DFT results

## a-SiO2 (4.1 OH/nm²), reaction O-H* + Ru(EtCp)2 → O-Ru(EtCp)* + EtCpH (Ru(EtCp)2 = bis(ethylcyclopentadienyl)ruthenium) at a full inhibitor layer of pivalic acid (bound by tBuCOOH + OH* → C5H9O2* + H2O; 2.8 per nm²), less one molecule per cell,, 1.45 nm² supercell, gas pressure 10 Pa
transition-state theory on r²SCAN+rVV10 results
remark: not checked against measurements; an unconfirmed saddle; one patch of a glass that a learned potential made; the separated products may be too high; the slab has a lower form; with estimated vibrations
lg(r_net / s⁻¹) per site, competing pathways excluded, T = 150 °C: -20.2
lg(r_net / s⁻¹) per site, competing pathways excluded, T = 250 °C: -16.1
lg(r_net / s⁻¹) per site, competing pathways excluded, T = 350 °C: -13.4